Calculations on Hf5MnRh4 (space group P4/mmm) with PBEsol yield a lowest ω_opt(Γ) (< 0 if imaginary) of 38.08 cm⁻¹.
Calculations on trigonal IrMgRbCl6 (space group P312) with PBEsol yield a lowest ω_opt(Γ) (< 0 if imaginary) of 55.62 cm⁻¹, an ε∞ (isotropic average) of 3.060, a strong-absorption edge at α = 10 × 10⁴ cm⁻¹ of 4.062 eV, a spectral reflectance at 589 nm of 12.20 %, a real part of the complex refractive index at 589 nm of 2.074 and an extinction coefficient at 589 nm of 0.007.